Computed values

At the r2SCAN+rVV10 level, Cd$_{2}$As$_{3}$I (C2/c, monoclinic) (at 300 kelvin) shows a κ$_{L}$,a of 1.7 W/(m K), a κ$_{ph}$ ∥ b of 1.6 W/(m K) and a lattice thermal conductivity along the c axis of 1.6 W/(m K).

According to r2SCAN+U, namansilite (NaMnSi$_{2}$O$_{6}$) has a square root of the per-axis mean-square displacement (MSD) of Na at 0 K of 0.063 Å, a square root of the per-axis mean-square displacement (MSD) of Mn at 0 K of 0.037 Å, a square root of the per-axis mean-square displacement (MSD) of Si at 0 K of 0.040 Å and a square root of the per-axis mean-square displacement (MSD) of O at 0 K of 0.055 Å.

At the r2SCAN + SOC level, holes in KAs4O6(N3) (P6/mmm) shows a S at carrier concentration 1e+18 cm⁻³ and T = 600 K of 752 μV/K, a S at carrier concentration 1e+19 cm⁻³ and T = 600 K of 553 μV/K, a S at carrier concentration 1e+20 cm⁻³ and T = 600 K of 355 μV/K and a S at carrier concentration 1e+21 cm⁻³ and T = 600 K of 155 μV/K.

According to DFT-r2SCAN, Zn4Te3Se (P-43m) has a powder SHG coefficient of 36.9 pm/V, a largest second-harmonic generation d coefficient for all-parallel polarisations of 50.5 pm/V, an optical index n of 2.744 and a Miller's delta of 0.133 pm/V.

According to r2SCAN+U, NdCrTeO$_{6}$ (P$\bar{3}$1c, trigonal) has a volume of 13.1 Å3/atom.

According to r2SCAN + SOC, electrons as charge carriers in LiAl(PO$_{4}$)(OH) (P$\bar{1}$, triclinic) has a maximum PF/τ at room temperature of 3.0 ×10¹⁰ W/(m K² s), a maximum PF/τ at 600 K of 8.3 ×10¹⁰ W/(m K² s) and a maximum PF/τ at 900 K of 15 ×10¹⁰ W/(m K² s).

According to r2SCAN+U, AgCrF$_{6}$ (P$\bar{1}$, triclinic) (at 300 kelvin) has a wavenumber below which modes carry 50% of the heat in a polycrystal with 100 nm grains of 53 cm^-1 and a wavenumber below which modes carry 90% of the heat in a polycrystal with 100 nm grains of 230 cm^-1.

According to r2SCAN+rVV10, Cl2FPr (P6_3/mmc) (remark: 4f levels left out) has a computed electronic band gap of 4.80 eV.

According to HSE06 + SOC, holes in La2Ag2Ti3O10 (I4/mmm) has a maximum PF/τ at room temperature of 41 ×10¹⁰ W/(m K² s), a maximum PF/τ at 600 K of 57 ×10¹⁰ W/(m K² s) and a maximum PF/τ at 900 K of 61 ×10¹⁰ W/(m K² s).

At the r2SCAN+rVV10 level, Ag$_{2}$FeSnSe$_{4}$ (Pmn2$_{1}$, orthorhombic) shows an average on-site force constant of Ag of 51 N/m, an average on-site force constant of Fe of 121 N/m, an average on-site force constant of Sn of 169 N/m and an average on-site force constant of Se of 115 N/m.

At the r2SCAN+U level, BaCaFe$_{4}$O$_{8}$ (P$\bar{3}$1m, trigonal) shows a minimum iron–oxygen bond distance d$_{min}$ of 1.85 Å, a minimum calcium–oxygen bond distance d$_{min}$ of 2.35 Å and a minimum barium–oxygen bond distance d$_{min}$ of 2.95 Å.

According to DFT-r2SCAN, Ba3Rh2O9 (R-3c) has an ω$_{max}$ of 728 cm^-1, a phonon band centre of 309 cm^-1, a Debye temperature Θ$_{D}$ based on the mean phonon frequency ⟨ω⟩ of 593 K, a largest phonon DOS gap of 97 cm^-1, a ZPVE of 57.5 meV per atom and a c$_{V}$(298 K) of 0.369 J g⁻¹ K⁻¹.

At the DFT-r2SCAN level, Sr2Ag2ZrS5 (C2/m) shows an ω$_{max}$ of 350 cm^-1, a highest longitudinal-optic mode frequency at the Brillouin zone centre of 345 cm^-1, a phonon band centre of 159 cm^-1, a Debye temperature Θ$_{D}$ based on the mean phonon frequency ⟨ω⟩ of 306 K, a largest phonon DOS gap of 0 cm^-1 and a ZPVE of 29.6 meV per atom.

According to DFT-r2SCAN, MgZnO2 (R-3m) (at 600 K) has a size of cubic forces relative to harmonic forces in per cent for classical thermal motion of 22, a % of heat-carrying phonon scattering from 4ph processes of 19 and an off-diagonal contribution to lattice thermal conductivity in percent of 12.

At the DFT-r2SCAN level, Mg$_{2}$V$_{2}$O$_{7}$ (magnesium pyrovanadate) (C2/c, monoclinic) (at 600 kelvin) shows a κ$_{lat}$ of 2.0 W/(m K), an isotopically pure lattice thermal conductivity of 2.0 W/(m K), a lattice thermal conductivity at a grain size of 100 nm of 1.8 W/(m K), a thermal diffusivity α (lattice only) of 0.72 mm²/s, a ρc_v of 2.79 MJ/(m³ K) and a heat-capacity-weighted mean anharmonic linewidth relative to frequency (%) of 7.0.

According to DFT-r2SCAN, CaSeO4 (I41/a) (at 300 K) has a frequency at 50% cumulative lattice thermal conductivity of 88 cm^-1 and a frequency at 90% cumulative lattice thermal conductivity of 194 cm^-1.